Simulation summary

At the LAK level, bismuth incorporated on the antimony sublattice (Bi_Sb) in hexagonal La5Sb3 (space group P63/mcm) (substituted fraction x = 1/12) shows a density of states within about 0.4 eV of the Fermi level of 0.931 states/eV per atom.

According to BLYP, a neutral In vacancy (site 1 of 4) in In4Ga3PAs6 (space group P1) (28-atom cell, from the pure elements) (remark: doubtful: it includes the strain energy of another functional's geometry) has a defect formation energy of 2.62 eV.

Measurements on C (P63/mmc) find a = 2.47, c = 6.724 Å (2H graphite, X-ray powder diffraction). According to r2SCAN+rVV10, graphite (C) (space group P63/mmc) has a lattice constant a of 2.456 Å.

According to DFT (r2SCAN), cadmium incorporated on the indium sublattice (Cd_In) in monoclinic Ti5In2 (space group C2/m) (substituted fraction x = 1/8) has a substitution energy of 0.75 eV.

At the mBEEF level, the cubic MgYPt2 (110) surface (space group Fm-3m) (9.4-Å-thick slab) shows a density of states within about 0.2 eV of the Fermi level of 0.445 states/eV per atom.

According to DSH, indium incorporated on the tin sublattice (In_Sn) in perovskite strontium stannate (space group Pnma) (25% In-doped) has a calculated gap between filled and empty levels of 0.000 eV.

At the hybrid DFT (HSE06) level, rhombohedral Pd3Te2 (space group R32) (remark: doubtful: it includes the strain energy of another functional's geometry) shows an energy of formation of -0.55 eV/atom.

According to rev-vdW-DF2, sulfur incorporated on the selenium sublattice (S_Se) in 2H-niobium diselenide (substituted fraction x = 1/16) (remark: doubtful: it includes the strain energy of another functional's geometry) has a substitution energy of -0.55 eV.

At the DFT-PBEsol level, Ba2Ag2HfS5 (space group P-1) shows a density of 6.018 g/cm³, a mean distance to the nearest neighbour of 2.627 Å and a mean distance from Ag to its 4 nearest neighbours of 2.604 Å.

At the DFT (r2SCAN) level, the hexagonal Sc2Co3Si (10-10) surface (space group P63/mmc) (8.6-Å-thick slab) (remark: doubtful) shows a work function of 3.65 eV.

According to vdW-DF-C09, tellurium incorporated on the sulfur sublattice (Te_S) in rhombohedral sodium hydrosulfide (space group R3m) (substituted fraction x = 1/12) has a calculated widest gap near the Fermi level of 2.929 eV and a calculated gap between filled and empty levels of 2.929 eV.

According to hybrid DFT (HSE06), the (010) surface of IrSbS (space group Pca21) (12.0 Å film) has an ionization energy of 5.19 eV.